Calculated properties

1. Ge7 Sn1 (I4̄2m, #121): BEEF-vdW electronic DOS in a window of about ±0.2 eV centered on the Fermi energy 0.045 states/eV per atom
2. S1 Ti1 (P6̄m2, #187), +2.25% [11̄00]/[0001] shear strain: r2SCAN+D3(BJ)-ATM electronic DOS in a window of about ±0.2 eV centered on the Fermi energy 0.160 states/eV per atom, Fermi velocity averaged over the Fermi surface 2.414 10⁵ m/s, strain-induced change in total energy 3.495 meV atom⁻¹, σ_shear 3.400 GPa